Calculated properties

AM05 predicts that a Pb-for-In substitution in In2Si2O7 (space group Fd-3m) (site fraction 1/8) (remark: doubtful: it includes the strain energy of another functional's geometry) has a substitution energy of 2.64 eV.

optPBE-vdW gives Ir substituting for Pt (site 2 of 3) in Pt3Si (space group C2/m) (1 in 24) (remark: doubtful: it includes the strain energy of another functional's geometry) a substitution energy of 0.45 eV.

DFT (LDA) predicts that a Sn-for-Sc substitution in Mg2ScBiO6 (space group R3) (site fraction 1/7) (remark: doubtful: it includes the strain energy of another functional's geometry) has a substitution energy of 4.48 eV.

MACE-MPA-0 (machine-learned potential) gives a Zn-for-Cu substitution in TiCo4Cu (space group F-43m) (site fraction 1/4) a substitution energy of -0.56 eV.